Computed values

formula; space group; case; method; energy of formation [eV]
BaB4O7; Pnma; neutral B vacancy, site 8d at 0.16 0.0 0.72, B-rich; DFT-r2SCAN; 9.42